Simulation summary

At the r²SCAN level, an O atom (bonded to 1 In and 2 Zn at 1.86 to 2.00 Å) in low-density a-InGaZnO4 model with ρ = 4.75 g·cm⁻³ (non-defective cell, melt-quench realization 1) (remark: such values missed their lab check; a learned potential made the glass) shows a ¹⁷O NMR quadrupolar coupling parameter C_Q of 4.72 MHz and an EFG asymmetry parameter η of 0.57.